With DFT-HSE06, we obtain for a substitutional Ag impurity at the Hf site in baddeleyite-type hafnium dioxide (charge +2, spin 1/2, about C1 symmetry, nucleus: Ag with 6 O at 1.95 to 2.10 Å, part of the defect, 2.84 Å from the atom with the most spin) (remark: transition-metal guests' couplings missed their lab check) a Fermi contact term a for ¹⁰⁷Ag of 3.64 MHz and a ¹⁰⁷Ag dipolar hyperfine coupling T (A$_{∥}$ = a$_{iso}$ + 2T) of 0.21 MHz.
Calculations on a substitutional Mg impurity at the Zn site next to a substitutional Ag impurity at the Zn site in ZnO (zinc monoxide) (charge +1, spin 1, about C1 symmetry, nucleus: Ag with 4 O at 2.08 to 2.13 Å, part of the defect and with the most spin) with r2SCAN on HSE06 geometries (remark: transition-metal guests' couplings missed their lab check; the orbital term is left out, and may be large) yield a Fermi contact term a for ¹⁰⁷Ag of 57.2 MHz and a ¹⁰⁷Ag dipolar hyperfine coupling T (A$_{∥}$ = a$_{iso}$ + 2T) of -3.93 MHz.